{"formula": "MgCoAs2O7", "sg": "P21/c", "xc": "r²SCAN+U", "shear modulus [GPa]": 49, "Young's modulus [GPa]": 127}
{"formula": "Tl2SeS", "sg": "Fmmm", "case": "(001)-oriented surface", "xc": "r²SCAN+rVV10", "surface energy [J/m2]": 0.31}
{"formula": "CrPd5PtTe2 (chromium palladium platinum telluride)", "sg": "I4mm", "case": "(001)-oriented surface", "xc": "RPBE", "adsorption energy of H by RPBE [eV]": -0.14}
{"formula": "Nb3Se4", "sg": "P63/m", "xc": "GGA-PBEsol", "shear modulus [GPa]": 50, "Young's modulus [GPa]": 125}
{"formula": "CuGa5Se8", "sg": "P-42m", "xc": "a learned potential, on slabs that it relaxed and DFT didn't", "mean surface energy of the equilibrium shape, from slabs that a learned potential relaxed and DFT didn't [J/m²]": 0.57, "share of the equilibrium shape on its main form of face, from slabs that a learned potential relaxed and DFT didn't [%]": 37, "flatness of the equilibrium shape, from slabs that a learned potential relaxed and DFT didn't": 1.764, "elongation of the equilibrium shape, from slabs that a learned potential relaxed and DFT didn't": 1, "sphericity of the equilibrium shape, from slabs that a learned potential relaxed and DFT didn't": 0.90}
{"formula": "Sc2SeS2", "sg": "Fddd", "xc": "r2SCAN meta-GGA", "formation energy [eV/atom]": -2.12}
{"formula": "garnet-type Ca3In2Ge3O12", "xc": "HSE06 hybrid DFT", "volume [Å³/atom]": 12.6}
{"formula": "Pb7Sn8NbTe16 (lead tin niobium telluride)", "sg": "Cm", "xc": "r²SCANh", "volume [Å³/atom]": 33.6}
{"formula": "ScWSi (scandium tungsten silicide)", "sg": "Pnma", "case": "(102)-oriented surface", "xc": "r2SCAN meta-GGA", "surface energy [J/m2]": 2.34}
{"formula": "Nb2W3Mo4 intermetallic", "sg": "P-3m1", "xc": "r2SCAN meta-GGA", "density [g/cm³]": 12.80, "energy above competing phases [meV/atom]": -1, "cohesive energy [eV/atom]": 6.68, "states at Fermi level [per eV per atom]": 0.43}
{"formula": "Ag7CuCr8Hf8S32", "sg": "Fmm2", "xc": "r2SCAN meta-GGA", "net magnetic moment [μB/atom]": 0.00}
{"formula": "Mg3HgS4 (magnesium mercury sulfide)", "sg": "P-43m", "xc": "PBE0", "calculated least direct gap [eV]": 3.67, "density [g/cm³]": 3.56, "energy above competing phases [meV/atom]": 18}